First-principles data

* Ni2TaSi2 [Fmmm]: PBEsol density of states within about 0.4 eV of the Fermi level 0.513 states/eV per atom
* ordered Zr0.5Ti2.5Co2Si3 [Amm2]: PBEsol density of states within about 0.4 eV of the Fermi level 0.779 states/eV per atom, energy of mixing from Zr3Co2Si3 and Ti3Co2Si3 in the Cmcm structure 5.550 meV/atom
* Sc3MgN [P1]: LDA density of states within about 0.4 eV of the Fermi level 1.021 states/eV per atom
* Al16Rh7Ti6 [Fm-3m]: rev-vdW-DF2 density of states within about 0.4 eV of the Fermi level 0.570 states/eV per atom
* 6R-TaS2 [R3m], N substituting for S (site 1 of 4), 1 in 16: rVV10 (remark: doubtful: the cells may differ in a second way, such as a distortion that only some of them made, so their differences needn't come from the stated change) density of states within about 0.4 eV of the Fermi level 0.503 states/eV per atom
* RhMoZr2 [P4/mmm], neutral missing Rh atom, supercell of 32 atoms: PBEsol density of states within about 0.4 eV of the Fermi level 0.844 states/eV per atom
* AlB2-type ZrB2 [P6/mmm]: HSE06 density of states within about 0.4 eV of the Fermi level 0.091 states/eV per atom
* CoFeZr4 [I422], neutral missing Zr atom, supercell of 24 atoms: r2SCAN density of states within about 0.4 eV of the Fermi level 0.992 states/eV per atom
* AuRu2Nb2 [P4/mbm], substitutional Ni on the Au site, site fraction 1/6: HSE06 density of states within about 0.4 eV of the Fermi level 0.434 states/eV per atom
* AgPdSc2 [Fm-3m], neutral missing Pd atom, supercell of 32 atoms: MS-B86bl density of states within about 0.4 eV of the Fermi level 0.746 states/eV per atom
* Al6Ag [R-3m], substitutional Cd on the Ag site, site fraction 1/4: PBEsol density of states within about 0.4 eV of the Fermi level 0.352 states/eV per atom
* ScTi2Ru3 [P4/mmm], neutral Ti-on-Ru antisite (next to 6 Ru, 4 Sc and 4 Ti), 54-atom cell: r2SCAN+SOC density of states within about 0.4 eV of the Fermi level 0.439 states/eV per atom
* ordered Ta1.5Nb1.5GaN [Cm]: HSE06 density of states within about 0.4 eV of the Fermi level 0.346 states/eV per atom, energy of mixing from Ta3GaN and Nb3GaN in the Cmcm structure -6.116 meV/atom
* Sc5ZrP6 [C2/m], neutral Zr-on-Sc antisite (site 2 of 3), 36-atom cell: LDA density of states within about 0.4 eV of the Fermi level 0.250 states/eV per atom
* AlGaPtSc [Cmc21], substitutional Ge on the Al site, site fraction 1/8: PBEsol density of states within about 0.4 eV of the Fermi level 0.361 states/eV per atom
* PtPdRb2O4 [Pm], neutral missing O atom (site 1 of 2), supercell of 32 atoms: AM05 (remark: doubtful: the average over energy may be far from the value at the Fermi level itself, and can even change the other way) density of states within about 0.4 eV of the Fermi level 0.722 states/eV per atom
* ordered Sn0.5Ge0.4Si0.1 [C2], substitutional Al on the Sn site (site 4 of 5), site fraction 1/15: LDA density of states within about 0.4 eV of the Fermi level 0.145 states/eV per atom
* FeV3Ti2 [R-3m]: r2SCAN density of states within about 0.4 eV of the Fermi level 1.025 states/eV per atom
* Sc6SiSe3S2 [C2/m], substitutional Ti on the Sc site (site 2 of 2), site fraction 1/18: PBEsol density of states within about 0.4 eV of the Fermi level 0.458 states/eV per atom
* SrRh2Zn2 [Fmmm], In substituting for Zn (5-fold site), 1 in 12: r2SCAN density of states within about 0.4 eV of the Fermi level 0.539 states/eV per atom
* Fe4Y3Si4 [I-42m]: r2SCAN density of states within about 0.4 eV of the Fermi level 0.816 states/eV per atom
* ordered W0.25Mo0.75S0.5Te1.5 [Pm], substitutional Nb on the Mo site (site 3 of 3), site fraction 1/6: rVV10 density of states within about 0.4 eV of the Fermi level 0.358 states/eV per atom
* Sc3Te4 [Pbam], Br substituting for Te (4-fold site), 1 in 16: BLYP density of states within about 0.4 eV of the Fermi level 0.530 states/eV per atom
* In3Mg4 [P63/m], substitutional Cu on the Mg site (next to 9 In and 3 Mg), site fraction 1/16: PBEsol density of states within about 0.4 eV of the Fermi level 0.393 states/eV per atom
* PtCoGe2 [P21/m]: r2SCAN+rVV10 density of states within about 0.4 eV of the Fermi level 0.267 states/eV per atom
* VSi2 [P3212], substitutional Zr on the vanadium site, site fraction 1/9: r2SCAN+SOC density of states within about 0.4 eV of the Fermi level 0.405 states/eV per atom
* FePdNi3 [P-1]: PBEsol density of states within about 0.4 eV of the Fermi level 1.006 states/eV per atom, spin polarisation near the Fermi level -54.57 %, largest spin moment on one atom 2.822 μB
* AgNi7B4 [Immm], near configuration: HSE12s density of states within about 0.4 eV of the Fermi level 0.337 states/eV per atom
* Sn2CuPd5 [Pbam], neutral missing Sn atom, supercell of 32 atoms: HSE03 density of states within about 0.4 eV of the Fermi level 0.217 states/eV per atom
* Al2ZnAg9 [P4/mmm], substitutional Cu on the Ag site (site 3 of 4), site fraction 1/18: LDA density of states within about 0.4 eV of the Fermi level 0.289 states/eV per atom
* FeAl9Ag2Ti4 [Cm], near configuration: rMS-RPBEl density of states within about 0.4 eV of the Fermi level 0.487 states/eV per atom, spin polarisation near the Fermi level -4.60 %, net spin moment of the cell 4.171 μB, largest spin moment on one atom 2.466 μB
* AgCuBrCl3 [P1]: optB88-vdW density of states within about 0.4 eV of the Fermi level 0.640 states/eV per atom